Formula & Symmetry & Case & Theory & Result & measured \\
\hline
Tl$_2$LaAcSe$_2$S$_2$ & P2/m, #10 & +0.75% shear, axes [010] and [100] & HSE12 & calculated E$_g$^dir 2.932 eV & - \\
Sr6ZrO8 & Fm-3m & +1.5% uniaxial strain along [111] & HSE06 & calculated E$_g$^dir 5.243 eV & - \\
HfBi$_2$CaO$_6$ & R3, #146 & - & LDA & calculated E$_g$^dir 3.313 eV & - \\
Cd2Mg3S2Te3 & R3m & -1% biaxial strain in the (0001) plane & HISS & calculated E$_g$^dir 1.788 eV; elastic strain energy 1.544 meV per atom; mean in-plane stress (negative in compression) -0.842 GPa & - \\
TaLaBa$_2$O$_6$ & R$\bar{3}$, #148 & - & GW (G0W0 from HSE06) & calculated E$_g$^dir 5.717 eV & - \\
β-magnesium silicide & - & uniaxially strained by +2% along [111] & r2SCAN0 & calculated E$_g$^dir 3.292 eV & unstrained Mg2Si (antifluorite, Fm-3m): smallest direct gap = 2.27 eV (E0 transition at k = 0, tentative assignment, electroreflectance) \\
ZnCdTe$_2$ & Pmm2, #25 & - & GW (G0W0 from r2SCAN) & calculated E$_g$^dir 1.893 eV & - \\
Bi$_3$Al$_2$Ga & Pmn2$_1$, #31 & constrained to the GaAl$_2$Sb$_3$ lattice & HSE06 & calculated E$_g$^dir 0.369 eV & - \\